DFT results

formula; functional; Y-O bond length to the leaving ligand in the reactant [Å]; sum of Wiberg-Mayer bond orders to the leaving ligand; relaxed bond force constant k_relaxed for the bond that dissociates [N/m]; Bader fragment charge of the leaving ligand before dissociation [e]; unrelaxed electronic dissociation energy [kJ mol⁻¹]
the gas-phase reaction YCp2(OH) → YCp2 + OH; PBE0-D3(BJ); 2.019; 0.97; 293; -0.75; 524